Computed values

Task: estimate the DFT (LDA) result for the (100) tetragonal As2 Ca1 Pd2 surface (I4/mmm, No. 139) (8.6 Å slab) (remark: doubtful: it includes the strain energy of another functional's geometry).
Answer: specific surface energy 1.0 J/m²

Q: What does MACE-MPA-0 (machine-learned potential) give for the (100) monoclinic Ge1 Ni2 Si1 surface (P21, No. 4) (9.1 Å slab)?
A: The specific surface energy is 0.7 J/m².

Measurements on Fe (Im-3m) find a mean surface energy of 2.1 J/m² (generally measured just below the melting point).
Task: estimate the DFT-PBEsol result for the (001) bcc iron surface (11.3 Å slab) (remark: doubtful: it includes the strain energy of another functional's geometry).
Answer: specific surface energy 3.1 J/m²

Q: What does PET-OMAD-S+D3(BJ) (machine-learned potential) give for the (100) tetragonal Ag1 F1 Se1 Sr1 surface (P4/nmm, No. 129) (4.2 Å slab)?
A: The specific surface energy is 0.9 J/m².

Q: What does DFT-PBEsol give for the (110) surface of cubic mercuric telluride (HgTe) (F-43m, No. 216) (6.9 Å slab)?
A: The specific surface energy is 0.2 J/m².

Q: What does revPBE give for the (100) surface of HfO2 (P42/nmc) (10.7 Å film) (remark: doubtful: it includes the strain energy of another functional's geometry)?
A: The specific surface energy is 0.8 J/m².

Q: What does DFT (LDA) give for the (001) rock-salt tin(II) telluride surface (Fm-3m, No. 225) (12.8 Å slab)?
A: The specific surface energy is 0.3 J/m².

Task: estimate the DFT (r2SCAN) result for the (100) orthorhombic Al1 In2 P2 Sb1 surface (Imm2, No. 44) (10.5 Å slab) (remark: doubtful: it includes the strain energy of another functional's geometry).
Answer: specific surface energy 0.6 J/m²